With spin-polarised G0W0@r2SCAN, we obtain for double perovskite Ba2MnMoO6 (Fm-3m) (start: r²SCAN) a margin from the conduction edge up to the lowest empty d level by G0W0 from r2SCAN of 0.00 eV.
With spin-polarised G0W0@r2SCAN, we obtain for RbK₂FeF₆ (Fm-3m, #225) (start: r²SCAN) a margin from the conduction edge up to the lowest empty d level by G0W0 from r2SCAN of 0.00 eV.